| Compound | Symmetry | System | Theory | Remark | Result |
|---|---|---|---|---|---|
| Co$_{2}$Se$_{3}$ | - | slab cut parallel to the (0001) plane, about 10 Å thick, with chromium in place of the outermost cobalt | PBEsol+SOC | - | total magnetic moment per atom 0.27 Bohr magnetons per atom |
| La$_{2}$AgP$_{2}$O | C2/m | substitutional Cd on the Ag site (Cd$_{Ag}$), substituted fraction x = 1/6 | PET-OMAD-S (machine-learned potential) | - | substitution energy 0.38 eV |
| Cs2VCl4Br2 | I4/mmm | (100) surface, 11.0 Å film | PBEsol | - | surface formation energy 0.10 J/m^2 |
| La$_{4}$SbSe$_{2}$S | Imma | (110) slab, 6.1 Å thick film | r²SCAN | - | density of states N(E) averaged over approximately E$_{F}$ ± 0.2 eV 0.439 states/eV per atom |
| NiAsS | P2$_{1}$3 | neutral S-on-As antisite (S$_{As}$), 24-atom supercell, referenced to the pure elements | r²SCAN | - | energy of formation 0.31 eV |
| Sr2ScRuO6 | C2/m, #12 | neutral missing O atom (5-fold site), 30-atom host supercell | r²SCAN | not the ground state | theoretical width of the largest electronic gap close to E$_{F}$ 0.634 eV; theoretical electronic gap between occupied and empty levels 0.000 eV |
| CuIrS$_{2}$ | P2$_{1}$/m | neutral Ir-on-S antisite (Ir$_{S}$) (site 2 of 2), 32-atom supercell, referenced to the pure elements | LDA | doubtful: it includes the strain energy of another functional's geometry | energy of formation 4.17 eV |
| GdNdO$_{2}$ | R-3m | - | rMS-RPBEl | - | total magnetic moment per atom 2.66 Bohr magnetons per atom |
| Co$_{2}$Al | Cmmm | (100) slab, 8.0 Å thick film | optB88-vdW | - | total magnetic moment per atom 0.67 Bohr magnetons per atom |
| Ti$_{2}$NSb | P6$_{3}$/mmc | - | HSE06 | doubtful: it includes the strain energy of another functional's geometry | formation energy -1.12 eV atom⁻¹ |
| AsP$_{3}$ | R3m | substitutional Si on the As site (Si$_{As}$), substituted fraction x = 1/16 | LDA | doubtful: it includes the strain energy of another functional's geometry | substitution energy -0.23 eV |
| Cs$_{3}$RbBr$_{4}$ | Im-3m | substitutional I on the Br site (I$_{Br}$), substituted fraction x = 1/16 | PBEsol | - | theoretical width of the largest electronic gap close to E$_{F}$ 4.053 eV; theoretical electronic gap between occupied and empty levels 4.053 eV |
| NbNi3 | P63/mmc | - | PET-OMat-S (machine-learned potential) | without LO-TO splitting | highest-frequency Γ mode without LO–TO splitting 262 cm^-1 |
| Ti5AlSb2 | C2/c | neutral Ti-on-Al antisite, 32-atom cell, from the pure elements | HSE06 | doubtful: it includes the strain energy of another functional's geometry | energy of formation 2.13 eV |
| Zr$_{6}$NO | R-3 | substitutional Se on the N site (Se$_{N}$), substituted fraction x = 1/4 | HSEsol | - | density of states N(E) averaged over approximately E$_{F}$ ± 0.4 eV 0.384 states/eV per atom |
| Zr$_{4}$PdAu | P4/mmm | (110) slab, 4.7 Å thick film | PBEsol | - | surface formation energy 1.82 J/m^2 |
| Ga$_{7}$P$_{2}$As$_{4}$Sb | R3m | - | HISS | - | theoretical width of the largest electronic gap close to E$_{F}$ 0.854 eV; theoretical electronic gap between occupied and empty levels 0.854 eV |
| PbCdSeTe | R3m | neutral Se-on-Pb antisite (Se$_{Pb}$), calculated in a cell of 28 atoms | MS1 | - | theoretical width of the largest electronic gap close to E$_{F}$ 1.351 eV; theoretical electronic gap between occupied and empty levels 1.351 eV |
| VPt$_{8}$ | I4/mmm | (110) slab, 17.6 Å thick film | PBEsol | - | density of states N(E) averaged over approximately E$_{F}$ ± 0.2 eV 1.059 states/eV per atom |
| TiZr$_{2}$TaSe$_{8}$ | C2/m | - | LDA | - | theoretical electronic band gap 0.00 eV |
| Pd$_{5}$Ag$_{2}$Bi | C2/m | neutral vacant Ag site (Va$_{Ag}$), calculated in a cell of 32 atoms | PBEsol | - | density of states N(E) averaged over approximately E$_{F}$ ± 0.4 eV 0.445 states/eV per atom |
| RbLiRuF$_{6}$ | P312 | (11-20) slab, 10.6 Å thick film | HSEsol | doubtful | conduction band minimum below the vacuum level 5.70 eV |
| LaCu$_{2}$Sb$_{2}$S$_{2}$O$_{4}$ | Fmmm | substitutional Zn on the Cu site (Zn$_{Cu}$), substituted fraction x = 1/6 | HSE06 | - | density of states N(E) averaged over approximately E$_{F}$ ± 0.4 eV 0.194 states/eV per atom |
| Pt3Sn | P63/mmc | (0001) surface, 4.6 Å film | r²SCAN+D3(BJ)+SOC | - | surface formation energy 1.60 J/m^2 |
| CN | Pnnm | substitutional Ga on the C site (Ga$_{C}$), substituted fraction x = 1/32 | PBEsol | - | total spin magnetic moment of the cell 0.926 μ_B; maximum site-projected spin moment 0.124 μ_B |
| TaMoS$_{2}$Se$_{2}$ | Pmc2$_{1}$ | - | SG4 | doubtful: it includes the strain energy of another functional's geometry | formation energy -0.89 eV atom⁻¹ |
| In$_{2}$AlN$_{2}$As | Imm2 | (100) slab, 9.2 Å thick film | r²SCAN+SOC | - | surface formation energy 0.99 J/m^2 |
| BaPbHgO2Br2 | Cm | (010) surface, 4.1 Å film | PBEsol | - | theoretical electronic band gap 3.25 eV |
| VMoF$_{6}$ | R-3 | (10-10) slab, 4.5 Å thick film | r²SCAN+rVV10 | - | maximum site-projected spin moment 1.946 μ_B |
| dehydroxylated pyrophyllite (Al$_{2}$Si$_{4}$O$_{11}$) | P-1 | 2D sheet, 1 monolayer | rVV10 | - | cleavage energy 0.26 J/m^2 |
| Hf2Zr2C3 | P-1 | - | HSE06 | - | density of states N(E) averaged over approximately E$_{F}$ ± 0.4 eV 0.267 states/eV per atom |
| ScHf$_{5}$Si$_{4}$ | P4/m | - | mBEEF | - | density of states N(E) averaged over approximately E$_{F}$ ± 0.4 eV 0.690 states/eV per atom |